Calculated properties

Task: estimate the ωB97M-V/SMD//B3LYP-D4 with no outer waters result for [Rh(OH)2(H2O)4]⁺ dissolved in water (octahedral, singlet).
Answer: Rh IAO atomic charge 1.37 e, average IAO charge per water ligand 0.19 e, mean q_IAO per OH ligand -0.55 e and most positive IAO partial charge among the hydrogen atoms 0.444 e